With HSE06 on r2SCAN+rVV10 geometries, we obtain for P21/c Hf₀.₅Zr₀.₅O₂ with 6.25% of the cations replaced by Sc, charge-balanced by O vacancies at 1.56% site concentration (clamped to the polar phase's (111) plane at +1% biaxial strain, in its own lowest orientation, one quasi-random Hf15Zr15Sc2O63 cell) (remark: not checked against measurements) a calculated band gap (counting any defect levels) of 5.1 eV.
Calculations on anatase TiO2 with 2 Lu for Ti and 1 O vacancy in 8 formula units (lowest arrangement found, stress-free, space group P1, the ideal anatase cell's axes a ≤ b, single domain at 0 K and fixed strain) with r2SCAN+rVV10 with PBEsol's Born charges and ε∞ (remark: this method missed its lab check; the anatase cell is probably only metastable; the anatase cell is partly reconstructed) yield a mean static permittivity of 20.4, a static permittivity along a of 16.4, a static permittivity along b of 22.4 and a static permittivity along c of 22.3.
Calculations on Rh–ring bond cleavage in adsorbed Rh(cyclo[C(CHCH₃)CHCHCHCH]) on Rh(211), giving Rh* and cyclo[C(CHCH₃)CHCHCHCH]* with harmonic transition-state theory on RPBE//rev-vdW-DF2 (remark: close to its periodic image, so may depend on the cell's size) yield a log10 of the forward rate constant in s⁻¹ (200 °C) of 7.5, a log10 of the forward rate constant in s⁻¹ (300 °C) of 8.5, a log10 of the forward rate constant in s⁻¹ (400 °C) of 9.1 and a log10 of the backward rate constant in s⁻¹ (300 °C, per site at unit coverages) of 10.2.
Calculations on the jump of one host Al atom into a neighboring Al vacancy in Al (Fm-3m) (2.83 Å jump with fractional vector 0, 0.5, 0.5) with RPBE + a wind-force scattering model (remark: the same calculation in r2SCAN missed its lab check) yield an electron-wind coefficient K, the wind's effective charge times the resistivity (negative if pushed along the electron flow) (current along the jump) of -90 μΩ cm.
Calculations on the mean line of the regular O atoms inside the amorphous HfO2 in a stack of La-doped HfO2/SiO2 on Si(001) with PBEsol ΔSCF on HSE06 geometries (remark: one small model of the interface; includes this model's interface dipole) yield a core-level O 1s binding energy (from the valence band maximum of Si, calibrated to one measured line) of 530.49 eV.
Calculations on an O atom (neighbours Ga at 1.83 Å (which has 4 O), In at 2.05 Å (5 O), In at 2.23 Å (6 O)) in amorphous phase of InGaZnO₄ (3 K/ps quench) (defect-free, quenched sample 5) with r2SCAN ΔSCF (remark: not checked against measurements; a learned potential made the glass) yield a core-level O 1s binding-energy shift (relative to its element's mean in the defect-free film) of -0.33 eV.
Calculations on a surface Ti atom (bonded to H and 8 Si; level with the adsorbate-free surface's top heavy atom) beside reacted SiHMe3 (split into C3H9Si (on Si and Ti) and H (on Si and Ti)) on clean C54-TiSi₂(001) (coverage 0.64 per nm²) with RPBE ΔSCF on r2SCAN+rVV10 geometries (remark: its lab check passed, but had no case like this; the thin slab distorts; the surface is metastable, as it has a lower form; other products may be lower) yield a core-level Ti 2p3/2 binding-energy shift (relative to the substrate's own line) of 0.45 eV.
With CCSD(T)//ωB97X-D3(BJ), we obtain for dissociative electron ionisation of an isolated MoOF molecule into MoO⁺, atomic fluorine and 2 outgoing electrons (remark: not checked against measurements; some of this molecule's thresholds have a large triples correction; a ground state's spin is unsure) a thermochemical threshold energy at 0 K of 13.47 eV.
With LAK on r2SCAN geometries, we obtain for a Ga atom (bonded to 5 O; 3.42 Å from the defect) at an O vacancy holding one H (charge -1; as H on metal; the missing O was bonded to 3 Ga; nearest metals Ga at 1.5 Å, Ga at 1.7 Å, Ga at 2.1 Å, Ga at 3.2 Å and Ga at 3.4 Å) in amorphous Ga-Zn oxide (Ga:Zn = 5:1) (remark: such values missed their lab check; a learned potential made the glass; metals trap two of the electrons, and in HSE06 such forms are almost never as stable as charge +1) a quadrupole coupling C_Q of ⁷¹Ga of 12.2 MHz.
Calculations on a single C atom inserted into amorphous W₂N (mean over cells, at the highest saddle of the easiest endless path) with r2SCAN (remark: a learned potential made the glass) yield a distance from C to the nearest host atom of 1.98 Å and a coordination number of C of 4.3.
Calculations on an O atom (bonded to 2 Ga and 1 Zn; to 1 In and 2 Ga without the defect; 4.00 Å from the defect) at interstitial H (charge +1; as a hydroxyl; nearest metals Zn at 2.3 Å, Zn at 2.4 Å, In at 2.6 Å, In at 2.6 Å and In at 2.8 Å) in amorphous In-Ga-Zn oxide (In:Ga:Zn = 3:1:2) with r2SCAN (remark: not checked against measurements; a learned potential made the glass; without the cell's charged background, about 0.2 eV higher per unit of positive charge; with the core hole its sign may differ) yield an initial-state O 1s binding-energy shift (relative to its element's mean in the defect-free film) of 0.56 eV and an initial-state O 1s binding-energy shift (relative to the same atom without the defect) of 0.09 eV.
Calculations on Al on Mo's site at the 1/2⟨111⟩ edge dislocation in cubic Mo (Im-3m) (Burgers vector 1/2⟨111⟩, line along ⟨112⟩, glide plane (110), one defect per 7.7 Å of line) with PBEsol yield a distance from Al to its nearest atom (at the core) of 2.49 Å, a Löwdin charge of Al (at the core) of -0.62 e, a distance of its best site from the core's centre of 0.7 Å and an excess Voronoi volume of its best site in the clean core of -3.3 %.
With ωB97M-V without VV10//ωB97X-D3(BJ), we obtain for gaseous LaCl2(OMe) (name: dichloro(methoxo)lanthanum) a dipole moment of 4.14 D.
With HSE06 on r2SCAN+rVV10 geometries, we obtain for a freestanding ZrO₂ membrane with (101) faces and 8 cation layers, derived from the polar oIII polymorph (Pca2_1) (polar axis c, with 1 × (O replaced by N on the positive face and O replaced by F on the negative face) per 37 Å² cell) (remark: this method missed its lab check; the k-mesh can miss a band edge) an ionisation energy (from the bulk band edge, polarization's positive face) of 7.21 eV and an ionisation energy (from the bulk band edge, polarization's negative face) of 8.11 eV.
With PBEsol ΔSCF on r2SCAN+rVV10 geometries, we obtain for a Si atom (in F2Si; bonded to 2 F, and to 2 Si of the surface) of reacted SiF2 (inserted into a surface Si-Si bond) on Si(100)-(2×1), with one H on each dimer atom (coverage 0.85 per nm²) (remark: its lab check passed, but had no case like this; other products may be lower) a core-level Si 2p3/2 binding energy (from the vacuum level of the adsorbate-free surface, calibrated to one measured line) of 106.19 eV and a core-level Si 2p3/2 binding-energy shift (relative to the substrate's own line) of 2.20 eV.
With transition-state theory on rev-vdW-DF2//r2SCAN+rVV10, we obtain for the reaction MoO2Cl2 → MoO2Cl* + Cl* at a full inhibitor layer of bis(dimethylamino)dimethylsilane (bound by SiMe2(NMe2)2 → SiC6H17N2* + ½ H2; 1.9 per nm²) on bare (0001) face of ruthenium (1.57 nm² cell, gas at 10 Pa) (remark: not checked against measurements; from a constrained structure, not a true saddle; the adsorbed precursor is ionized, so this holds only at about one per cell; the inhibitors move aside, over an unknown barrier; the top may be a constrained point on the way into the layer; with estimated vibrations) a log10 of the rate constant of the reaction from the adsorbed state in s⁻¹ (400 °C) of 9.2.